crystal; symmetry; case; method; phonon frequency below which 50% of the heat is carried [cm⁻¹]; phonon frequency below which 90% of the heat is carried [cm⁻¹]
tetragonal thorium oxytelluride; P4/nmm; temp. 300 K; r2SCAN+rVV10; 65; 158
L12 Fe3Ga; Pm-3m; at 300 K; DFT-r2SCAN; 152; 231
trigonal CaMg₂P₂; P3̄m1; temp. 300 K; DFT-r2SCAN; 100; 203
cubic Sr₄P₂Te; Fd3̄m; temp. 300 K; r2SCAN+rVV10; 30; 92
rhombohedral CoIn₂SnO₆; R3; temp. 300 K; r2SCAN+U; 60; 148
K2Li3FeO4; P21/c; at 300 K; r2SCAN+U; 57; 137
monoclinic SrGe₃S₄; Pm; temp. 300 K; DFT-r2SCAN; 53; 135
monoclinic SrCrP₂O₇; P2₁/c; temp. 600 K; r2SCAN+U; 56; 223
cubic Ba₂MnZrO₆; Fm3̄m; temp. 300 K; r2SCAN+U; 66; 257
double perovskite Ba₂LuRuO₆; -; temp. 600 K; DFT-r2SCAN; 71; 188
rhombohedral Cd₄TeSe₃; R3m; temp. 300 K; r2SCAN+rVV10; 27; 76
arsenopyrite-type rhodium diantimonide; -; temp. 600 K; DFT-r2SCAN; 60; 139